Compound & Symmetry & System & Theory & Remark & Result \\
\hline
amorphous SiO2 with 4.1 OH per nm² & - & band of the O-H stretch of hydrogen-bonded OH bonded to Mo and Si (one mode per cell) at the reacting site before the step O-H* + O-MoCl4* → (O)2MoCl3* + HCl (earlier: MoCl5 binds at O-H and loses Cl as HCl), 1.5 nm² cell & r2SCAN+rVV10 & not checked against measurements; one small patch, and a learned potential made the glass & infrared intensity per cell for polarization perpendicular to the surface 1.6 km/mol \\
HfO2 & Pca21 & Ta on Hf's site, in its lowest form at each charge & DFT-r2SCAN & not checked against measurements & defect relaxation volume in charge state +1 at EF = E_VBM -3.3 Å³; relaxation volume of the defect with charge +1, electron chemical potential at the CBM -1.5 Å³; dE_f/dε_∥ ((001) biaxial strain, tension positive, charge state +1, EF = E_VBM) 54 meV/%; formation energy change per unit tensile strain under [100] uniaxial stress, q = +1, EF at the valence band maximum -10 meV/% \\
one Ti atom on free-standing graphene with a Stone-Wales defect & - & - & r2SCAN+rVV10 & not checked against measurements & through-plane migration barrier across the sheet from the landing site 3.14 eV \\
elementary step SiCl2N(C(CH3)(NCH3))(CH3)* → SiCl2* + Me-amd* on NiSi(111) with mixed Ni/Si termination & - & Me-amd: N,N'-dimethylacetamidinate & optB88-vdW//rev-vdW-DF2 & the same calculation in rev-vdW-DF2 missed its lab check & Ea from the adsorbed reactant 0.61 eV \\